Calculations on SiF2* dissociation to SiF* + F* at the (100) surface of iridium with harmonic transition-state theory on RPBE//rev-vdW-DF2 yield a log10 k_fwd (s⁻¹) at 200 °C of 2.3, a log10 k_fwd (s⁻¹) at 300 °C of 4.1, a log10 k_fwd (s⁻¹) at 400 °C of 5.4, a common logarithm of the rate constant of the back reaction in s⁻¹ per site, at 300 °C and unit coverages of 7.9 and a log10 of the reaction probability per gas-surface collision at 300 °C of 0.0.